First-principles data

Compound; Space group; System; Functional; Remark; Magnetic moment [Bohr magnetons per atom]
Zr2VCoH6(010) surface; Amm2; thickness t = 3.6 Å; DFT (r2SCAN); -; 0.24
TaTiCo6Al4; Pmm2; -; DFT (r2SCAN); -; 0.28
V2Pt5NiSi8; Pm; -; revTPSS; -; 0.18
SbVO4; I-4m2; -; DFT-PBE; not the ground state; 0.31
CoCu(100) surface; C2/m; thickness t = 8.1 Å; DFT (r2SCAN); -; 0.88
NdLaTe6; Amm2; 2D sheet, thickness 1 layer; PBE+D3(BJ); -; 0.38
FeCoB; Ima2; -; DFT-PBEsol; -; 0.96
Heusler Co2MnGa(110) surface; -; thickness t = 4.0 Å; DFT-PBEsol; -; 1.28
CeLaTe6; Amm2; 2D sheet, thickness 1 layer; PBE+D3(BJ); -; 0.06
CeCu2Ge2; I4/mmm; -; DFT-PBEsol; -; 0.12
Co3Cu3Sn2; Pmm2; -; rSCAN; -; 0.52
CuFeCl4; C2/m; 2D sheet, 2-layer stack; DFT (LDA); -; 0.81